Formula; Space group; Case; Theory; Volume [Å³/atom]
TlDyO2; #166; -; HSE06 hybrid DFT; 16.9
KBa2MgMn4As5; #99; -; r2SCAN+rVV10; 23.6
Ca2La2NiO6(O2); #14; -; r2SCAN meta-GGA; 12.8
SmAgTiO4; #113; -; r2SCAN meta-GGA; 12.8
Cs8Co3MnW2Re2N14; P1; -; r2SCAN meta-GGA; 20.9
Ag21Hg3Si7BO32; R3; -; r2SCAN meta-GGA; 13.1
Li6Be2O5; #5; -; r2SCAN meta-GGA; 8.1
ErIr3B; #221; -; r2SCAN meta-GGA; 14.6
AuSbP2; #122; -; r2SCAN meta-GGA; 23.8
Ta6W20Cu; #229; no spin; r2SCAN meta-GGA; 16.2
tantalum arsenide; #187; -; r2SCAN meta-GGA; 17.4
KAlAs2S5; #1; -; r2SCAN meta-GGA; 25.8
Na5InC12(BH4)2; P3m1; -; r2SCAN+rVV10; 11.1
Ru3GaGeAs; #38; -; r2SCAN meta-GGA; 13.7
NaAuIn2S4; I-42m; -; GGA-PBEsol; 24.8
TaW4Pt7; #5; -; r2SCAN meta-GGA; 15.4